Simulation summary

formula  symmetry  system  lab value  theory  remark  result
FeSi-type RuSi  P213  V substituting for Ru, 1 in 16  -  PBEsol  doubtful: the moment doesn't fit the electron count, so bands are partly filled on this k-mesh  calculated energy gap between occupied and unoccupied states 0.000 eV
TiWO5  Cm  (010) surface, 7.6 Å film  -  HISS  -  VBM depth below vacuum 8.72 eV
tetragonal Cl2 O2 Os1  I4/mmm, tetragonal  atomically thin sheet, 2 monolayers  -  PBEsol+SOC  doubtful  vacuum work function 6.97 eV
Zr5TiBSb2  Amm2  -  -  PET-OMat-S (machine-learned potential)  -  bulk modulus 115 GPa
Cd2HgZn3Se6  P3m1  -  -  HSE06  -  calculated maximum gap around the Fermi energy 1.130 eV; calculated energy gap between occupied and unoccupied states 1.130 eV
BaZnP2O7  P-1  Ga substituting for Zn, 1 in 4  -  PBEsol  -  calculated maximum gap around the Fermi energy 2.897 eV; calculated energy gap between occupied and unoccupied states 0.487 eV
monoclinic Au2 Cu1 Pd2  C2/m, monoclinic  Cd(Pd) center (next to 7 Au, 3 Cu and 2 Pd), Cd doping level: 25%  -  BEEF-vdW  -  density of states within about 0.4 eV of the Fermi energy 0.365 states/eV per atom
Al8P3As4Sb  Pm  -  -  r2SCAN  -  calculated maximum gap around the Fermi energy 1.279 eV; calculated energy gap between occupied and unoccupied states 1.279 eV
monoclinic Al1 As1 Ga1 Sb1  Cm, monoclinic  (010) slab, 8.0 Å slab  -  HSE06  doubtful: it includes the strain energy of another functional's geometry  E_surf 0.43 J m-2
cubic B12 U1  Fm-3m, cubic  (001) slab, 3.7 Å slab  B12 U1 (Fm-3m): work function 2.89 eV (extrapolated to 0 K from linear high-temperature dependence)  r²SCAN+rVV10  -  vacuum work function 5.07 eV
Mg2Y3  P4/mmm  (101) surface, 10.9 Å film  -  r2SCAN  -  average nearest-neighbor distance ⟨dNN⟩ 3.301 Å; film thickness t from the outermost nuclear positions 10.28 Å; minimum nearest-neighbour distance 3.239 Å
fluorite-type PtSn2  -  Lu(Sn) center, site fraction 1/16  -  LDA  -  density of states within about 0.4 eV of the Fermi energy 0.372 states/eV per atom
PdAg5Sn2  P3m1  neutral Sn vacancy (next to 3 Ag, 3 Pd and 6 Sn), 32-atom cell  -  PBEsol  -  mean outward NN displacement Δr around the defect -0.060 Å; maximum change in position of a host atom 0.149 Å
monoclinic Bi1 F1 O2 Pb1  P2_1/m, monoclinic  (010) slab, 7.7 Å slab  -  r²SCAN+rVV10  -  VBM depth below vacuum 5.21 eV
triclinic Cd2 Mg1 S4 Se2 Zn3  P1, triclinic  -  -  HSE06  -  onset of the high-absorption region (α ≥ 10/μm) 4.270 eV; reflectance (589 nm) 15.97 %; refractive index at 589 nm 2.332; extinction coefficient at 589 nm 0.000; refractive index at 193 nm 2.533; extinction coefficient at 193 nm 1.502
monoclinic Ga1 In6 Sb7  C2/m, monoclinic  Zn(In) center (site 1 of 3), site fraction 1/18  -  LDA  -  density of states within about 0.4 eV of the Fermi energy 0.579 states/eV per atom